{"formula": "clean β-Ga2O3 (010) surface", "case": "ordered monolayer of C6H6O (R-OH → RO* + H*, R = phenyl, H* on a surface anion), molecules packed at 1.46 per nm², 1 to a cell", "xc": "rev-vdW-DF2", "remark": "this kind of calculation missed its lab check; includes a rearrangement of the surface", "monolayer thickness (from the uncoated surface's top atom to the molecules', not counting H) [Å]": 4.3}
{"formula": "amorphous Ga-Zn mixed oxide with a molar Ga-to-Zn ratio of 5:1", "case": "O atom (bonded to 3 Ga; 3.04 Å from the defect) at interstitial H (charge -1; as a hydroxyl; nearest metals Zn at 2.5 Å, Ga at 2.5 Å, Ga at 2.5 Å, Ga at 2.6 Å and Ga at 2.8 Å)", "xc": "LAK on r2SCAN geometries", "remark": "such values missed their lab check; a learned potential made the glass; metals trap two of the electrons; includes a lasting rearrangement of the glass", "quadrupole coupling C_Q of ¹⁷O [MHz]": 4.57}